| formula | space group | system | theory | shear modulus G at small strain [GPa] |
|---|---|---|---|---|
| tantalum mononitride | P-62m | ε-phase, shear on the (11-20) plane in the [0001] direction, all other stresses relaxed | DFT (r2SCAN) | 204 |
| magnesium fluoride | P4_2/mnm | rutile-type structure, shear on (001) along [010], other stresses relaxed | DFT (r2SCAN) | 58 |
| AlTi2N | P6_3/mmc | MAX phase, shear on the (0001) plane in the [2-1-10] direction, all other stress components relaxed | DFT (r2SCAN) | 139 |